Computed values

formula  case  method  remark  C_Q (e²qQ/h) of ¹⁷O [MHz]
a-InGaZnO4 (cooling rate 3 K/ps)  O atom (bonded to 2 In, 1 Ga and 1 Zn at 1.86 to 2.42 Å), defect-free, quenched sample 3  r²SCAN with semicore states  such values missed their lab check; a learned potential made the glass  5.19